* α-cristobalite SiO2(101) surface with 4.9 single silanol groups/nm², reaction O-Si(OEt)3* + H2O2 → O-Si(OEt)2(OOH)* + EtOH (co-reactant's ligand exchange; following O-H* + Si(OEt)4 → O-Si(OEt)3* + EtOH; the grafted Si is bonded to one O of the surface), 1.63 nm² cell: r2SCAN+rVV10 (remark: this method missed its lab check on barriers; a lower path may exist) activation energy from the adsorbed state 1.14 eV, ΔE‡ relative to separated reactants 0.39 eV, reverse barrier height measured from the adsorbed product state 0.82 eV, overall energy barrier including desorption (largest rise from any state to a subsequent one) 1.17 eV
* β-phase Si3N4 (0001) surface functionalized with NH2 at 6.0 groups/nm² and NH at 6.0 groups/nm², etch step (*N)2SiF2 + HCl(g) + NH3(g) → (*N)SiClF2 + *NH + NH3(g) (HCl breaking the Si-N back bond, with NH3 as the proton's relay; once the site has reacted with 1 HF; the site also has a dative bond to *NH2), 1.50 nm² cell: rev-vdW-DF2//r2SCAN+rVV10 (remark: r2SCAN+rVV10 missed its lab check on barriers; a higher saddle may lie on the way; other bonds change too; the saddle covers only a later part of the step) activation energy from the adsorbed state 2.79 eV, E(TS) − E(separated reactants) 1.20 eV
* otherwise H-terminated Ge(110), reaction GeCl3* + H* → GeCl2* + HCl(g) (elimination from an adsorbed fragment; the group's Cl leaves with the other site's H) at two bonded surface atoms (Ge-GeCl3 and Ge-H), 1.36 nm² cell: r2SCAN+rVV10 (remark: not checked against measurements) activation barrier 1.90 eV, reverse reaction barrier relative to the adsorbed product state 0.02 eV, overall energy barrier including desorption (largest rise from any state to a later one) 2.16 eV